ωB97M-V//ωB97X-D3(BJ) gives the gas-phase dissociation Si(NEt2)(OMe)3⁺ → Si(NEt2)(OMe)2⁺ + OCH3 (remark: not checked against measurements) a dissociation energy at 0 K of 3.15 eV.

r2SCAN-D4/SMD//B3LYP-D4 predicts that Si–Si bond scission by OH⁻ in water for the silicon model cluster Si(SiH3)2(OH)–SiH3 (1 further explicit water, etchant at 1 mol/L, associative path) (remark: this method missed its lab check; with so few waters the separated reactants lie too high, so the etchant seems too reactive) has a Gibbs energy of the reactant complex relative to the separated reactants (25 °C) of -44.4 kJ/mol, a Gibbs energy of the first transition state relative to the separated reactants (Si-O forms and H transfer, 25 °C) of 18.0 kJ/mol, a Gibbs energy of the first intermediate relative to the separated reactants (adduct, 25 °C) of -18.5 kJ/mol, a Gibbs energy of the second transition state relative to the separated reactants (Si-Si breaks, 25 °C) of -1.6 kJ/mol, a Gibbs energy of the second intermediate relative to the separated reactants (with the bond broken and a new group on the center, 25 °C) of -23.6 kJ/mol and a Gibbs energy of the third transition state relative to the separated reactants (H transfer, 25 °C) of -25.1 kJ/mol.

hybrid DFT (HSE06) gives the complex of Cl with a Si dangling bond (three Si neighbors) in the vicinity of the Si(001)/HfO2 interface (interface 1 (HfO2 on the upper Si(001) face), 0.6 Å into the Si) (remark: one site in one model; the site was built around H, so may be tight; a lower structure may be missing; not checked against measurements) a passivation reaction energy (negative if exothermic) exchanging atoms with Cl2 molecules (Fermi level at mid-gap of Si) of -1.73 eV and a passivation reaction energy (negative if exothermic) from HCl, releasing 1/2 H2 (Fermi level at mid-gap of Si) of -0.75 eV.

ωB97X-D3(BJ) gives gaseous FeCl(CO)3⁺ (quintet, cation of: tricarbonylchloroiron) a zero-point energy of 0.629 eV, a lowest harmonic wavenumber of 39 cm-1 and a highest harmonic wavenumber of 2344 cm-1.

hybrid DFT (HSE06) predicts that an O atom (bonded to 2 Si at 1.59 to 1.62 Å with an angle of 128°; 2.4 Å into the amorphous SiO2 from the Si/SiO2 interface at the channel's upper face) in a stack of (001) silicon with Al2O3 over an interlayer of SiO2 (remark: one small model of the interface) has an intrinsic-atomic-orbital (IAO) charge of O (ground state) of -0.92 e.

DD-r2SCAN predicts that a silicon dopant on a hafnium site in ordered Hf0.5Zr0.5O2 (space group Pc) (ordered alloy, ground-state structure in each charge state) (remark: the supercell may bias an open shell's anisotropy; not checked against measurements) has a slope of the formation energy with tensile biaxial strain in the (001) plane (charge -1, Fermi level at the valence band top) of -72 meV/% and a slope of the formation energy with tensile strain under uniaxial stress along [100] (charge -1, Fermi level at the valence band top) of -1 meV/%.

RPBE predicts that a single Cl adatom on Co(0001) has a distance to the nearest Co atom (at the easiest hop's saddle) of 2.33 Å, a height above the clean surface's outermost atom (at the easiest hop's saddle) of 1.99 Å, a Bader charge (at the easiest hop's saddle) of -0.54 e and a magnitude of its Hirshfeld spin moment (at the easiest hop's saddle) of 0.09 μB.

HISS predicts that a tellurium dopant on an oxygen site in alpha-quartz silicon dioxide (space group P3_221) (total magnetization (μB): 2 for q = +2, 1 for q = +1, metastable minimum for q = +1) (remark: this method missed its lab check) has a transition level above valence band (+2/+1) of 3.02 eV and a transition level below conduction band (+2/+1) of 5.95 eV.